At the r²SCAN molecular dynamics level, a primary Si recoil in GeSi [F-43m, No. 216] (22.6 eV transferred to an atom coordinated to 4 Ge, single event, 144 atoms per cell, 0 K, initial momentum along [1 1 0.17], 28° off the direction to a bonded atom, Si lying 3.9 Å downrange at a lateral offset of 0.5 Å) shows a number of surviving Ge vacancies of 0.00, a number of surviving Si vacancies of 0.00, a residual misplaced atom count (interstitial, shifted or anti-site) of 4, a number of same-species replacements of 0.00 and a distance between the initial and final positions of the primary knock-on atom (PKA) of 4.4 Å.